Relaxed structures from a DFT study of Al substituting for Co at the coincidence interface of B20 CoSi(001) with N-terminated TiN(111)

They can include metastable forms and reference structures, such as a clean host or a free molecule. Learned potentials proposed many of the starting structures, and made any amorphous part.

A periodic cell (AlCo71N60Si72Ti45), relaxed in r2SCAN with the first 54 atoms held:
249
Lattice="8.7644 0 0 -4.3822 13.1466 0 0.7467 -0.1852 22.2947" pbc="T T T"
Ti 0.09 1.75 17.892
Ti 5.977 6.956 17.897
Ti 0.124 12.297 17.925
Ti 6.015 1.684 18.019
Ti 1.597 4.384 18.033
Ti 4.493 4.379 17.973
Ti 3.064 6.923 18.027
Ti 3.074 1.722 18.06
Ti 7.395 4.309 18.058
Ti 0.034 7.047 18.051
Ti 1.582 9.596 18.06
Ti 4.477 9.56 18.067
Ti -1.312 9.662 18.142
Ti -2.784 12.291 18.069
Ti 3.059 12.15 18.187
N 5.948 5.239 18.941
N 3.077 0.031 19.008
N 5.958 -0.015 18.958
N 1.532 2.603 18.969
N 4.574 2.638 19.04
N 7.462 2.602 19.043
N 3.011 5.203 19.038
N 0.084 5.272 19.012
N 8.906 0.105 19.114
N 4.559 7.703 19.064
N -1.406 7.953 19.092
N 0.186 10.664 19.104
N 1.567 7.877 19.211
N 3.033 10.432 19.178
N -2.846 10.471 19.238
Co 2.188 0.262 20.638
Si 5.327 7.133 20.629
Co -2.133 9.058 20.647
Co 2.132 9.245 20.639
Co 6.234 0.248 20.744
Si 5.294 2.733 20.652
Si 1.304 2.799 20.677
Si 0.887 11.247 20.675
Si -0.209 4.94 20.756
Co 2.172 4.979 20.778
Co 6.237 5.01 20.767
Si 1.281 7.085 20.806
Si -3.098 11.272 20.809
Si 8.546 0.301 20.894
Co 7.627 2.656 21.034
Co 3.392 11.308 21.538
Si 4.17 0.264 21.617
Si -0.113 9.065 21.648
Si 4.188 4.735 21.657
Co -0.956 6.961 21.7
Si 4.215 9.076 21.666
Co 3.294 2.582 21.787
Co 3.347 6.999 21.851
Co -1.056 11.274 21.852
Co 0.273 1.768 0.3
Co 4.819 1.874 0.507
Si 5.752 4.079 0.536
Si 1.224 4.103 0.635
Co 0.407 6.203 0.629
Co 4.809 10.547 0.625
Co 0.449 10.611 0.635
Si 1.312 12.821 0.609
Si -3.146 12.871 0.633
Co 4.816 6.247 0.672
Si 5.687 8.432 0.671
Si 1.279 8.494 0.715
Si 7.011 1.869 1.282
Si 2.668 1.845 1.482
Co -0.854 3.958 1.534
Co 3.577 3.999 1.541
Si -1.7 6.204 1.454
Si 2.655 10.673 1.466
Co 3.531 12.782 1.522
Si 2.678 6.239 1.552
Co -0.832 8.383 1.572
Co 3.556 8.415 1.594
Si -1.696 10.615 1.571
Co -0.834 12.783 1.554
Co 1.324 0.548 2.79
Co 5.724 0.556 2.767
Si 0.452 2.655 2.805
Si 4.875 2.665 2.805
Co 1.332 4.903 2.799
Co 5.735 4.899 2.779
Co 1.339 9.331 2.84
Co 5.718 9.309 2.841
Si 0.476 7.059 2.867
Si 4.873 7.057 2.868
Si 0.477 11.468 2.872
Si 4.847 11.458 2.86
Si 7.847 0.498 3.639
Si -0.899 4.86 3.647
Si 3.48 0.486 3.676
Co 2.602 2.706 3.69
Co 6.989 2.703 3.687
Si 3.49 4.858 3.656
Co -1.764 7.11 3.719
Co 2.61 7.118 3.728
Si -0.896 9.256 3.708
Si 3.472 9.278 3.701
Co 2.614 11.508 3.723
Co -1.77 11.497 3.751
Co 0.425 1.798 4.966
Co 4.803 1.801 4.979
Si 1.286 4.044 4.995
Si 5.675 4.026 4.997
Co 0.423 6.203 4.988
Co 4.802 6.187 4.981
Co 0.412 10.601 5.015
Co 4.789 10.592 5.02
Si -3.101 12.808 5.045
Si 5.682 8.443 5.051
Si 1.288 8.452 5.06
Si 1.278 12.806 5.056
Si 7.041 1.838 5.833
Si -1.703 6.254 5.837
Si 2.661 6.254 5.838
Si 2.67 1.833 5.85
Co -0.851 3.997 5.855
Co 3.529 3.964 5.856
Co -0.843 8.404 5.934
Co 3.524 8.407 5.909
Si -1.7 10.631 5.91
Si 2.638 10.649 5.894
Co -0.85 12.747 5.94
Co 3.512 12.748 5.915
Si 0.499 2.681 7.14
Co 1.341 4.92 7.121
Co 5.75 4.895 7.101
Co 1.364 0.519 7.168
Co 5.713 0.515 7.165
Si 4.841 2.64 7.247
Si 4.86 7.069 7.176
Co 5.761 9.302 7.176
Co 1.332 9.353 7.174
Si 4.846 11.449 7.231
Si 0.489 7.114 7.259
Si 0.436 11.435 7.429
Si 3.454 4.848 7.931
Co 7.036 2.722 8.029
Si -0.87 4.886 8
Si 7.788 0.419 8.079
Si 3.51 0.469 8.108
Co -1.774 7.061 8.054
Co 2.601 7.109 8.067
Si 3.407 9.208 8.08
Co 2.64 2.729 8.173
Si -0.825 9.227 8.186
Co -1.76 11.419 8.19
Co 2.454 11.53 8.428
Co 0.361 1.823 9.157
Co 4.759 6.054 9.179
Co 4.733 10.532 9.235
Si 1.246 4.07 9.318
Si 5.832 4.063 9.272
Co 0.47 6.182 9.311
Co 4.826 1.855 9.423
Si 5.631 8.382 9.373
Si -3.186 12.805 9.39
Co 0.315 10.464 10.004
Si 7.081 1.857 10.211
Si 2.689 6.067 10.216
Co 3.617 8.143 10.239
Si 1.211 12.837 10.155
Si 2.255 1.711 10.331
Co -1.084 8.12 10.258
Si 1.235 8.186 10.284
Co -1.099 12.808 10.257
Co -0.722 4.058 10.358
Si 6.78 6.006 10.4
Si 2.748 10.321 10.355
Si -2.028 10.41 10.37
Co 3.609 12.864 10.394
Al 3.833 3.848 10.615
N 7.374 2.652 11.795
N 3.021 5.225 11.81
N 1.72 2.482 11.867
N 1.595 13.03 11.931
N 8.92 -0.044 12.01
N 4.493 2.704 11.981
N 0.044 5.173 11.952
N 6.003 5.41 11.958
N 1.539 7.842 12.027
N 4.46 7.916 11.991
N -2.742 10.488 11.987
N 0.166 10.524 11.991
N 3.065 0.005 12.06
N -1.357 7.874 12.089
N 2.99 10.515 12.062
Ti 7.449 0.848 12.947
Ti 0.151 3.484 12.861
Ti 4.524 0.939 12.961
Ti 5.952 3.543 13.028
Ti 1.519 6.081 13.018
Ti 4.516 6.2 12.969
Ti 3.049 8.736 13.016
Ti 0.086 8.815 12.963
Ti -1.291 11.443 12.98
Ti 4.529 11.411 12.983
Ti 1.583 0.828 13.089
Ti -1.316 6.165 13.133
Ti 5.948 8.746 13.054
Ti 1.561 11.377 13.136
Ti 3.023 3.442 13.156
N 5.976 1.757 14.243
N 0.111 1.731 14.267
N 3.07 1.734 14.303
N 1.554 4.349 14.261
N 4.502 4.414 14.27
N 7.44 4.354 14.268
N 0.132 6.998 14.335
N 3.014 6.996 14.294
N 5.944 7.024 14.316
N -1.334 9.641 14.341
N 4.494 9.637 14.326
N -2.8 12.228 14.319
N 0.125 12.26 14.334
N 3.06 12.257 14.302
N 1.568 9.62 14.358
Ti 7.434 2.638 15.441
Ti 3.049 0.018 15.496
Ti 5.996 0.029 15.489
Ti 1.576 2.614 15.494
Ti 4.521 2.621 15.507
Ti 0.125 5.203 15.532
Ti 3.042 5.261 15.484
Ti 5.949 5.27 15.486
Ti -1.326 7.905 15.536
Ti 1.566 7.886 15.54
Ti 4.476 7.876 15.54
Ti 8.872 -0.056 15.554
Ti -2.799 10.501 15.562
Ti 0.111 10.496 15.559
Ti 3.06 10.494 15.584
N 1.593 0.853 16.736
N 4.511 0.9 16.717
N 7.429 0.863 16.697
N 0.108 3.499 16.699
N 3.035 3.491 16.712
N 5.979 3.493 16.685
N -1.323 6.131 16.711
N 1.561 6.129 16.742
N 4.481 6.104 16.713
N 1.611 11.388 16.747
N 3.031 8.729 16.798
N 0.108 8.785 16.796
N 5.967 8.777 16.761
N -1.356 11.39 16.761
N 4.502 11.366 16.815

A periodic cell (Co72N60Si72Ti45), relaxed in r2SCAN with the first 54 atoms held:
249
Lattice="8.7644 0 0 -4.3822 13.1466 0 0.7467 -0.1852 22.2947" pbc="T T T"
Ti 0.09 1.75 17.892
Ti 5.977 6.956 17.897
Ti 0.124 12.297 17.925
Ti 6.015 1.684 18.019
Ti 1.597 4.384 18.033
Ti 4.493 4.379 17.973
Ti 3.064 6.923 18.027
Ti 3.074 1.722 18.06
Ti 7.395 4.309 18.058
Ti 0.034 7.047 18.051
Ti 1.582 9.596 18.06
Ti 4.477 9.56 18.067
Ti -1.312 9.662 18.142
Ti -2.784 12.291 18.069
Ti 3.059 12.15 18.187
N 5.948 5.239 18.941
N 3.077 0.031 19.008
N 5.958 -0.015 18.958
N 1.532 2.603 18.969
N 4.574 2.638 19.04
N 7.462 2.602 19.043
N 3.011 5.203 19.038
N 0.084 5.272 19.012
N 8.906 0.105 19.114
N 4.559 7.703 19.064
N -1.406 7.953 19.092
N 0.186 10.664 19.104
N 1.567 7.877 19.211
N 3.033 10.432 19.178
N -2.846 10.471 19.238
Co 2.188 0.262 20.638
Si 5.327 7.133 20.629
Co -2.133 9.058 20.647
Co 2.132 9.245 20.639
Co 6.234 0.248 20.744
Si 5.294 2.733 20.652
Si 1.304 2.799 20.677
Si 0.887 11.247 20.675
Si -0.209 4.94 20.756
Co 2.172 4.979 20.778
Co 6.237 5.01 20.767
Si 1.281 7.085 20.806
Si -3.098 11.272 20.809
Si 8.546 0.301 20.894
Co 7.627 2.656 21.034
Co 3.392 11.308 21.538
Si 4.17 0.264 21.617
Si -0.113 9.065 21.648
Si 4.188 4.735 21.657
Co -0.956 6.961 21.7
Si 4.215 9.076 21.666
Co 3.294 2.582 21.787
Co 3.347 6.999 21.851
Co -1.056 11.274 21.852
Co 0.272 1.769 0.304
Co 4.819 1.874 0.514
Si 5.753 4.079 0.544
Si 1.225 4.102 0.643
Co 0.409 6.204 0.637
Co 4.809 10.548 0.63
Co 0.45 10.611 0.641
Si 1.313 12.822 0.615
Si -3.146 12.872 0.64
Co 4.817 6.245 0.679
Si 5.689 8.433 0.678
Si 1.28 8.493 0.723
Si 7.012 1.872 1.292
Si 2.668 1.848 1.489
Co -0.853 3.958 1.549
Si -1.699 6.205 1.461
Si 2.656 10.675 1.474
Co 3.532 12.783 1.533
Co 3.577 4 1.551
Si 2.678 6.241 1.56
Co -0.831 8.384 1.58
Co 3.557 8.415 1.602
Si -1.696 10.618 1.577
Co -0.833 12.786 1.562
Co 1.325 0.553 2.801
Co 5.727 0.559 2.776
Si 0.453 2.66 2.823
Si 4.877 2.668 2.819
Co 1.334 4.905 2.813
Co 5.738 4.901 2.792
Si 0.477 7.06 2.881
Si 4.875 7.058 2.878
Co 1.342 9.333 2.85
Co 5.721 9.312 2.85
Si 0.48 11.471 2.883
Si 4.848 11.46 2.871
Si 3.484 0.491 3.688
Si 7.847 0.504 3.654
Co 2.602 2.711 3.706
Co 6.989 2.711 3.71
Si -0.897 4.862 3.667
Si 3.492 4.86 3.674
Co -1.761 7.111 3.734
Co 2.611 7.119 3.744
Si -0.893 9.259 3.719
Si 3.474 9.28 3.713
Co 2.615 11.513 3.738
Co -1.767 11.502 3.763
Co 0.419 1.805 4.986
Co 4.811 1.802 4.992
Si 1.29 4.05 5.025
Si 5.674 4.033 5.024
Co 0.426 6.201 5.009
Co 4.807 6.191 4.995
Co 0.417 10.603 5.03
Co 4.792 10.597 5.034
Si 5.686 8.447 5.063
Si 1.292 8.453 5.077
Si -3.099 12.815 5.058
Si 1.284 12.813 5.08
Si 2.672 1.84 5.858
Si 7.039 1.85 5.868
Co -0.854 4 5.894
Co 3.535 3.976 5.887
Si -1.7 6.253 5.859
Si 2.669 6.251 5.863
Co 3.526 8.408 5.926
Si -1.695 10.639 5.925
Si 2.643 10.654 5.911
Co 3.513 12.759 5.938
Co -0.836 8.407 5.95
Co -0.842 12.752 5.964
Co 5.747 4.895 7.139
Co 1.36 0.524 7.179
Co 5.722 0.531 7.207
Si 0.495 2.693 7.165
Co 1.361 4.927 7.161
Si 4.869 7.07 7.18
Co 5.767 9.308 7.189
Co 1.339 9.355 7.192
Si 4.848 2.636 7.269
Si 0.493 7.106 7.28
Si 4.856 11.461 7.25
Si 0.442 11.441 7.448
Si 3.471 4.817 8.018
Si 7.811 0.439 8.1
Si 3.507 0.491 8.127
Co 2.641 2.7 8.098
Co 6.998 2.761 8.113
Si -0.885 4.878 8.062
Co -1.758 7.065 8.062
Co 2.6 7.108 8.107
Si 3.417 9.209 8.096
Si -0.82 9.233 8.195
Co -1.754 11.437 8.22
Co 2.466 11.543 8.438
Co 0.391 1.85 9.182
Co 4.791 6.128 9.183
Co 4.74 10.543 9.248
Co 0.486 6.164 9.335
Si 1.332 4.06 9.387
Si 5.661 4.052 9.371
Si 5.634 8.392 9.38
Si -3.149 12.859 9.418
Co 4.836 1.821 9.514
Co 0.317 10.471 10
Si 1.229 12.821 10.139
Si 7.115 1.853 10.225
Si 2.721 6.036 10.23
Co -1.078 8.121 10.263
Co 3.619 8.144 10.26
Si 1.237 8.185 10.274
Co -1.083 12.869 10.285
Si 2.336 1.872 10.354
Co 3.575 3.88 10.393
Co -0.688 4.066 10.386
Si 6.781 5.998 10.393
Si 2.753 10.325 10.36
Si -2.021 10.4 10.377
Co 3.634 12.866 10.398
N 4.494 2.689 11.844
N 7.379 2.65 11.797
N 3.026 5.245 11.824
N 1.639 2.464 11.923
N 0.055 5.171 11.946
N 1.605 13.019 11.92
N 8.918 -0.05 12.022
N 6.021 5.431 11.961
N 1.545 7.853 12.016
N 4.471 7.932 11.992
N -2.739 10.492 11.989
N 0.164 10.528 11.989
N 3.036 -0.006 12.073
N -1.35 7.886 12.091
N 2.99 10.519 12.066
Ti 4.519 0.969 12.852
Ti 0.151 3.476 12.88
Ti 7.443 0.841 12.954
Ti 3.042 3.506 12.981
Ti 5.935 3.56 12.975
Ti 1.514 6.088 13.008
Ti 4.521 6.206 12.973
Ti 3.054 8.739 13.014
Ti 0.094 8.82 12.965
Ti -1.289 11.435 13
Ti 4.529 11.408 12.986
Ti 1.58 0.828 13.103
Ti -1.313 6.169 13.123
Ti 5.955 8.75 13.058
Ti 1.559 11.378 13.142
N 5.96 1.758 14.213
N 1.568 4.339 14.247
N 4.494 4.405 14.229
N 0.103 1.729 14.277
N 3.073 1.748 14.274
N 7.431 4.351 14.259
N 0.137 6.996 14.333
N 3.015 6.997 14.287
N 5.949 7.025 14.315
N -1.332 9.642 14.345
N 4.495 9.637 14.33
N -2.804 12.227 14.331
N 0.124 12.259 14.335
N 3.058 12.257 14.305
N 1.568 9.62 14.36
Ti 7.42 2.644 15.438
Ti 3.054 -0.001 15.505
Ti 5.981 0.033 15.48
Ti 1.582 2.616 15.483
Ti 4.514 2.619 15.466
Ti 0.117 5.209 15.534
Ti 3.048 5.248 15.463
Ti 5.947 5.264 15.48
Ti -1.325 7.901 15.535
Ti 1.572 7.881 15.537
Ti 4.474 7.871 15.537
Ti 8.867 -0.055 15.558
Ti -2.8 10.5 15.567
Ti 0.109 10.493 15.565
Ti 3.056 10.497 15.584
N 1.594 0.861 16.729
N 4.507 0.905 16.709
N 7.423 0.866 16.692
N 0.11 3.498 16.687
N 3.034 3.491 16.699
N 5.971 3.492 16.674
N -1.322 6.125 16.708
N 1.562 6.124 16.735
N 4.479 6.101 16.709
N 1.61 11.388 16.747
N 3.032 8.728 16.799
N 0.109 8.78 16.796
N 5.966 8.773 16.762
N -1.356 11.389 16.764
N 4.5 11.366 16.817

A slab (AlCo71N60Si72Ti45, net moment 2.7 μB), relaxed in r2SCAN with the first 54 atoms held:
249
Lattice="8.7644 0 0 -4.3822 13.1466 0 0 0 33.54" pbc="T T F"
Ti 0.09 1.75 12.358
Ti 4.493 4.379 12.439
Ti 5.977 6.956 12.363
Ti 0.124 12.297 12.391
Ti 3.074 1.722 12.526
Ti 6.015 1.684 12.485
Ti -1.369 4.309 12.524
Ti 1.597 4.384 12.499
Ti 3.064 6.923 12.493
Ti 0.034 7.047 12.517
Ti 1.582 9.596 12.526
Ti 4.477 9.56 12.533
Ti -2.784 12.291 12.535
Ti -1.312 9.662 12.608
Ti 3.059 12.15 12.653
N 1.532 2.603 13.435
N 5.948 5.239 13.408
N 1.576 13.132 13.424
N 3.077 0.031 13.474
N 4.574 2.638 13.506
N 7.462 2.602 13.509
N 3.011 5.203 13.504
N 0.084 5.272 13.478
N 4.559 7.703 13.53
N 0.142 0.105 13.58
N -1.406 7.953 13.558
N 3.033 10.432 13.644
N 0.186 10.664 13.57
N 1.567 7.877 13.677
N -2.846 10.471 13.704
Co 2.188 0.262 15.104
Si 5.294 2.733 15.118
Si 1.304 2.799 15.143
Si 5.327 7.133 15.095
Co -2.133 9.058 15.113
Co 2.132 9.245 15.105
Si 0.887 11.247 15.142
Co 6.234 0.248 15.21
Si -0.209 4.94 15.222
Co 2.172 4.979 15.244
Co 6.237 5.01 15.233
Si 1.281 7.085 15.272
Si -3.098 11.272 15.275
Si 8.546 0.301 15.36
Co 7.627 2.656 15.5
Co 3.392 11.308 16.004
Si 4.17 0.264 16.083
Si 4.188 4.735 16.123
Si -0.113 9.065 16.114
Si 4.215 9.076 16.132
Co -0.956 6.961 16.166
Co 3.294 2.582 16.253
Co 3.347 6.999 16.317
Co -1.056 11.274 16.318
Al 4.493 4.432 5.446
N 4.498 2.798 6.397
N 3.118 5.233 6.446
N 5.876 5.235 6.437
N 0.12 0.012 6.522
N 3.051 0.039 6.504
N 5.951 0.038 6.5
N 1.592 2.66 6.541
N 7.409 2.661 6.534
N 0.119 5.293 6.488
N -1.348 7.903 6.516
N 1.587 7.899 6.526
N -2.797 10.542 6.542
N 0.12 10.532 6.538
N 3.035 10.538 6.545
N 4.497 7.907 6.567
Ti 4.502 0.977 7.208
Ti 1.573 0.918 7.298
Ti 7.429 0.92 7.293
Ti 0.117 3.58 7.293
Ti -1.353 6.195 7.258
Ti 1.584 6.194 7.277
Ti -2.795 8.84 7.33
Ti 0.12 8.809 7.313
Ti 3.027 8.843 7.342
Ti 4.5 11.445 7.329
Ti -1.333 11.456 7.305
Ti 1.572 11.46 7.307
Ti 2.964 3.515 7.474
Ti 6.033 3.516 7.463
Ti 4.496 6.291 7.457
N 0.119 1.733 8.817
N 3.057 1.762 8.773
N 5.947 1.759 8.766
N -1.342 4.382 8.773
N 1.579 4.383 8.784
N 4.499 4.372 8.847
N 0.117 7.004 8.79
N 3.031 6.991 8.808
N 5.971 6.993 8.793
N -1.34 9.629 8.832
N 1.579 9.623 8.844
N 4.503 9.638 8.842
N 0.122 12.248 8.813
N -2.8 12.264 8.826
N 3.042 12.259 8.816
Ti 3.03 0.016 9.929
Ti 5.986 0.014 9.933
Ti 7.436 2.625 9.94
Ti -1.331 7.9 9.95
Ti 1.567 2.597 9.965
Ti 4.504 2.636 9.979
Ti 0.116 5.247 9.97
Ti 3.039 5.261 9.98
Ti 5.96 5.279 9.967
Ti 1.586 7.877 10
Ti 4.485 7.908 10.012
Ti -2.804 10.493 10.022
Ti 0.125 10.527 9.967
Ti 3.05 10.495 10.021
Ti -4.268 13.114 9.985
N 1.594 0.853 11.193
N 4.505 0.889 11.164
N 7.422 0.854 11.157
N 0.108 3.509 11.156
N 3.032 3.488 11.184
N 5.975 3.486 11.156
N -1.321 6.146 11.163
N 1.556 6.136 11.205
N 4.487 6.109 11.177
N -2.793 8.784 11.223
N 0.109 8.78 11.237
N -1.348 11.39 11.208
N 1.604 11.379 11.201
N 3.031 8.733 11.258
N 4.5 11.368 11.266
Co 1.008 1.595 17.077
Co 5.558 1.697 17.28
Si 6.506 3.891 17.303
Si 1.959 3.913 17.408
Co 1.144 6.013 17.409
Si -2.33 8.253 17.445
Co -3.235 10.381 17.394
Co 1.186 10.423 17.412
Si 2.046 12.642 17.382
Si -2.401 12.692 17.405
Co 5.55 6.048 17.461
Si 2.023 8.308 17.488
Si 7.749 1.696 18.061
Si -0.957 6.024 18.232
Si 3.408 1.667 18.256
Co 4.328 3.82 18.328
Si 3.411 6.057 18.331
Si -0.955 10.438 18.34
Si 3.386 10.485 18.253
Co -0.091 12.609 18.333
Co 4.275 12.586 18.308
Co -0.116 3.781 18.352
Co -0.088 8.189 18.351
Co 4.299 8.219 18.368
Co 6.48 0.383 19.544
Co 2.06 0.379 19.569
Si 1.198 2.48 19.612
Si 5.616 2.483 19.595
Co 2.075 4.722 19.587
Co 6.478 4.722 19.558
Co -2.298 9.124 19.61
Co 2.083 9.14 19.62
Si -3.172 11.278 19.645
Si 1.221 11.288 19.646
Si 1.216 6.872 19.663
Si 5.609 6.88 19.667
Si 8.597 0.331 20.433
Si 4.224 0.326 20.452
Co 3.344 2.545 20.484
Co 7.719 2.56 20.491
Si -0.154 4.686 20.464
Si 4.228 4.679 20.467
Co -1.027 6.917 20.518
Co 3.354 6.924 20.528
Si -0.156 9.069 20.484
Si 4.221 9.088 20.48
Co -1.027 11.327 20.521
Co 3.354 11.331 20.506
Co 1.161 1.634 21.782
Co 5.547 1.638 21.775
Si 2.028 3.862 21.835
Si 6.415 3.862 21.847
Co 1.164 6.006 21.797
Co 5.548 5.999 21.787
Si -2.344 8.254 21.842
Si 2.036 8.254 21.845
Co -3.218 10.406 21.79
Co 1.163 10.406 21.788
Si -2.351 12.648 21.836
Si 2.041 12.654 21.825
Si 3.405 1.686 22.645
Si 7.787 1.684 22.642
Si -0.973 10.447 22.649
Si 3.407 10.457 22.645
Co -0.111 3.818 22.708
Co 4.267 3.82 22.71
Si -0.976 6.052 22.653
Si 3.411 6.054 22.659
Co -0.107 8.201 22.709
Co 4.278 8.21 22.702
Co -0.102 12.598 22.69
Co 4.274 12.603 22.702
Co 2.105 0.377 23.987
Co 6.482 0.379 23.977
Si 1.2 2.496 24.046
Co 2.08 4.742 23.987
Co 6.467 4.749 23.988
Si 5.591 6.894 24.046
Co -2.281 9.133 23.978
Co 2.099 9.139 23.975
Si -3.17 11.284 24.042
Si 1.213 11.277 24.042
Si 5.577 2.517 24.074
Si 1.202 6.886 24.055
Si 4.245 0.294 24.834
Si 4.228 9.085 24.847
Si 8.613 0.312 24.869
Co 7.728 2.52 24.89
Co 3.34 2.567 24.922
Si -0.179 4.686 24.874
Si 4.201 4.681 24.898
Co -1.04 6.903 24.877
Co 3.337 6.94 24.855
Si -0.153 9.06 24.86
Co -1.031 11.287 24.856
Co 3.345 11.31 24.865
Co 5.533 5.963 26.143
Co -3.172 10.369 26.14
Co 1.212 10.359 26.141
Co 1.207 1.618 26.19
Co 5.564 1.615 26.169
Co 1.217 5.975 26.184
Si 1.998 3.841 26.283
Si 6.369 3.827 26.384
Si -2.293 8.222 26.407
Si 2.093 8.237 26.437
Si -2.315 12.563 26.397
Si 2.086 12.596 26.432
Co -0.104 12.502 26.932
Si 3.412 1.45 26.956
Co -0.176 3.782 27.007
Si -0.979 5.99 27.047
Si 3.436 6.11 27.029
Co -0.112 8.151 26.983
Co 4.296 8.211 26.976
Si -0.935 10.352 27.014
Si 3.445 10.387 27.024
Co 4.269 12.547 26.99
Si 7.795 1.589 27.053
